Relaxed structures from a DFT study of a free-standing (112) film of 8 cation layers cut from tetragonal (P42/nmc) ZrO2; indexed on a 3.6 × 3.6 × 5.2 Å cell, with 1 × (3 O replaced by 2 N) on each face per 37 Å² cell

They can include metastable forms, forms that only their symmetry keeps from distorting, and reference structures, such as a clean host or a free molecule. Many lattices were held, and may come from another functional. Learned potentials proposed many of the starting structures, and made any amorphous part.

A film (4 N, 26 O and 16 Zr atoms), relaxed in r2SCAN+rVV10:
46
Lattice="5.0837 0 0 0 7.2749 0 0 0 27.7" pbc="T T F"
O 3.907 5.616 6.98
O 3.465 2.051 7.219
O 1.476 5.794 7.312
Zr 2.816 0.089 7.514
Zr 2.711 3.98 7.509
O 0.899 3.437 8.175
Zr 0.071 5.572 8.753
O 1.388 0.668 8.949
N 3.945 0.023 9.125
Zr 4.817 2.079 9.243
N 3.661 4.031 9.287
O 1.348 5.519 10.341
Zr 2.386 0.194 10.744
O 1.014 2.57 10.906
O 3.584 1.931 10.989
Zr 2.576 4.019 11.145
O 3.542 5.949 11.557
O 0.98 0.224 12.236
Zr 0.018 2.177 12.705
O 3.732 3.748 12.902
O 1.198 4.384 12.911
Zr 4.9 5.972 13.063
O 3.883 0.67 13.467
O 1.339 2.126 14.235
Zr 2.358 4.102 14.637
O 3.744 5.684 14.79
O 1.194 6.321 14.798
Zr 2.56 0.622 14.996
O 3.521 2.573 15.464
O 0.999 4.121 16.143
Zr 0.035 6.051 16.555
O 1.042 0.862 16.712
O 3.556 0.226 16.793
Zr 4.928 2.598 16.954
O 3.89 4.55 17.359
N 1.118 6.038 18.414
Zr 2.275 0.715 18.459
N 1.402 2.773 18.573
O 3.931 2.119 18.749
Zr 2.612 4.498 18.946
O 3.44 6.632 19.528
Zr 0.273 2.704 20.184
Zr 0.168 6.088 20.191
O 4.017 4.274 20.386
O 0.927 0.742 20.478
O 1.365 4.45 20.72
